Computed values

According to r2SCAN+rVV10, Br adsorbed on clean Cu(111), coverage 18.2 nm⁻² (0.66 nm² surface cell) (remark: a lower structure may exist; a rebuilt layer, which a real surface needn't reach) has a mean Bader charge of surface Cu bonded to 2 added Br, after modification of 0.31 e and a dbb(Cu–Cu), mean over intact back bonds, after modification, surface Cu bonded to 2 added Br of 2.546 Å.